DFT results

Q: What does PBE perturbation theory for the electronic part and Born charges, with r2SCAN-D4 force constants give for CHA-type SiO2 with 3 CF2 bridges?
A: The static dielectric constant ε_s is 3.10.

Task: estimate the DFT code (rVV10) result for SiGeO4 with the CAN topology and 12 –CH2– linkages.
Answer: static dielectric constant ε_s 4.09, H2O binding energy 47.0 kJ/mol and density ρ 2.15 g/cm3

Q: What does PBE perturbation theory for the electronic part and Born charges, with r2SCAN-D4 force constants give for SiGeO4 in the ITW zeolite structure with 1 –CF2– links?
A: The static dielectric constant ε_s is 3.96.

Q: What does the DFT code (rVV10) give for Cd-ZIF (2-F, 4-Cl, 5-Cl)?
A: The static dielectric constant ε_s is 2.26, the density ρ is 1.39 g/cm3 and the maximum inscribed sphere diameter is 9.68 Å.

Q: What does PBE-D3 give for Zn-ZIF (2-Cl, 4-H, 5-H)?
A: The static dielectric constant ε_s is 2.08, the density ρ is 1.07 g/cm3 and the maximum inscribed sphere diameter is 11.1 Å.

Task: estimate the PBE-D4 result for Zn ZIF with Cl at position 2 and F at 4 and 5.
Answer: static dielectric constant ε_s 2.13, density ρ 1.39 g/cm3 and maximum inscribed sphere diameter 10.1 Å

Q: What does PBE-D4 give for SiGeO4 in the CHA framework with NH at 1 bridging sites?
A: The static dielectric constant ε_s is 3.64, the H2O binding energy is 50.2 kJ/mol and the density ρ is 2.13 g/cm3.

Q: What does PBE perturbation theory with r2SCAN-D4 force constants give for Be ZIF with F at position 2 and N at 4 and 5?
A: The static dielectric constant ε_s is 1.91.

Task: estimate the PBE perturbation theory with r2SCAN-D4 force constants result for Be-ZIF (2-Br, 4-N, 5-N).
Answer: static dielectric constant ε_s 2.21

Q: What does PBE perturbation theory with r2SCAN-D4 force constants give for Zn-ZIF (2-F, 4-Cl, 5-Cl)?
A: The static dielectric constant ε_s is 2.32.

Task: estimate the PBE-D3 result for Be ZIF with Cl at position 2 and H at 4 and 5.
Answer: static dielectric constant ε_s 2.21, density ρ 1.10 g/cm3 and maximum inscribed sphere diameter 9.31 Å